Computed values

At the r²SCAN level, tetragonal Mg<sub>4</sub>LaCd in P4/mmm, tetragonal (remark: without LO-TO splitting) shows a highest zone-center phonon frequency of 234 cm⁻¹.

According to SevenNet-0 (machine-learned potential), monoclinic strontium metaniobate in C2/m, monoclinic (remark: without LO-TO splitting) has a highest zone-center phonon frequency of 818 cm⁻¹.

According to PBEsol, Sc2SiTe in R-3m (+2% biaxial strain in the (10-10) plane, other dimensions held) (remark: without LO-TO splitting) has a highest zone-center phonon frequency of 310 cm⁻¹.

At the MACE-MPA-0 (machine-learned potential) level, Ti4Mo3Ir in Pmmm (remark: without LO-TO splitting) shows a highest zone-center phonon frequency of 232 cm⁻¹.

At the PBEsol level, monoclinic K<sub>4</sub>HClBr<sub>2</sub> in P2/m, monoclinic (remark: without LO-TO splitting) shows a highest zone-center phonon frequency of 469 cm⁻¹.

At the MACE-MPA-0 (machine-learned potential) level, tetragonal MgNiO<sub>2</sub> in P4/mmm, tetragonal (remark: without LO-TO splitting) shows a highest zone-center phonon frequency of 440 cm⁻¹.

According to PBEsol, Ge7Si in Cm (+4.5% shear strain between [100] and [010]) (remark: without LO-TO splitting) has a highest zone-center phonon frequency of 381 cm⁻¹.

According to PET-OMAD-S (machine-learned potential), Hf2ZrCN2 in I4/mmm (remark: without LO-TO splitting) has a highest zone-center phonon frequency of 615 cm⁻¹.

At the PBEsol level, orthorhombic WNi<sub>2</sub> in Immm, orthorhombic (remark: without LO-TO splitting) shows a highest zone-center phonon frequency of 269 cm⁻¹.

At the HSE06 level, monoclinic lanthanum disulfide in C2/m, monoclinic (remark: without LO-TO splitting) shows a highest zone-center phonon frequency of 471 cm⁻¹.

At the HISS level, tetragonal Zr<sub>2</sub>PdBi<sub>3</sub> in P-4m2, tetragonal (remark: without LO-TO splitting) shows a highest zone-center phonon frequency of 172 cm⁻¹.

At the PBEsol level, monoclinic ordered Ga<sub>0.25</sub>Al<sub>0.75</sub>N in Pm, monoclinic (remark: without LO-TO splitting) shows a highest zone-center phonon frequency of 727 cm⁻¹.

At the rVV10 level, Zr₂SSeTe₂ in P3m1 (+0.8% uniaxial strain along [11-20]) (remark: without LO-TO splitting) shows a highest zone-center phonon frequency of 291 cm⁻¹.

At the PET-OMAD-S (machine-learned potential) level, hexagonal NaZnP in P-6m2, hexagonal (remark: without LO-TO splitting) shows a highest zone-center phonon frequency of 346 cm⁻¹.

According to HISS+SOC, NaCl-type hafnium carbide ((111) in-plane biaxial strain of +1%) (remark: without LO-TO splitting) has a highest zone-center phonon frequency of 402 cm⁻¹.

At the vdW-DF3-opt2 level, tetragonal Ir<sub>2</sub>CdAl in P4/mmm, tetragonal (remark: without LO-TO splitting) shows a highest zone-center phonon frequency of 339 cm⁻¹.